When an O atom (bonded to 1 In and 3 Zn at 1.93 to 2.22 Å) in low-density amorphous InGaZnO4 (5.53 g/cm³) (defect-free, quenched sample 7) is calculated with r²SCAN with semicore states (remark: such values missed their lab check; a learned potential made the glass), the oxygen-17 quadrupolar coupling C_Q is 1.62 MHz.